When a Mo_In-Ga_In pair in bixbyite In2O3 (charge +2, spin 1/2, on the In site with 6 O at a mean 2.19 Å and the In site with 6 O at a mean 2.19 Å, about C1 symmetry, nucleus: In with 6 O at 2.11 to 2.30 Å, 3.37 Å from the atom with the most spin) is calculated with r2SCAN on HSE06 geometries (remark: the isotropic part lacks core polarization), the Fermi contact hyperfine parameter a of ¹¹⁵In is 268 MHz and the b(¹¹⁵In) (A∥ = a + 2b) is 4.85 MHz.